{"formula": "ZrI2Cl", "sg": "Amm2", "xc": "r2SCAN+D3(BJ)-ATM", "enthalpy of formation [eV/atom]": -1.62}
{"formula": "Ni4Ti3As4", "sg": "I-42m", "case": "substitutional Sn on the As site (site 2 of 2), 1-in-12 replacement", "xc": "DFT-PBEsol", "substitution energy [eV]": 1.42}
{"formula": "wolframite-type indium tantalate", "case": "substitutional Y on the In site, 1-in-4 replacement", "xc": "DFT-r2SCAN", "substitution energy [eV]": -5.34}
{"formula": "La2FeCoCGe2", "sg": "Cm", "xc": "DFT-HSE06", "calculated bandgap energy [eV]": 0.00}
{"formula": "epsilon-Fe3Ge", "case": "substitutional Cu on the Ge site, 1-in-6 replacement", "xc": "DFT-r2SCAN", "density of states within about 0.4 eV of the Fermi energy [states/eV per atom]": 0.595, "spin polarization near the Fermi level [%]": -33.42, "M_tot per cell [μB]": 45.98, "highest spin moment of any atom [μB]": 2.709}
{"formula": "UCuP2", "sg": "I4/mmm", "xc": "DFT-HSE06", "density of states within about 0.4 eV of the Fermi energy [states/eV per atom]": 0.327, "spin polarization near the Fermi level [%]": 45.61, "highest spin moment of any atom [μB]": 1.950}
{"formula": "Ca6Eu", "sg": "R-3", "xc": "DFT-r2SCAN", "mean atomic volume [Å³ per atom]": 43.3}
{"formula": "BiZnCu", "sg": "F-43m", "xc": "DFT-r2SCAN", "enthalpy of formation [eV/atom]": 0.12}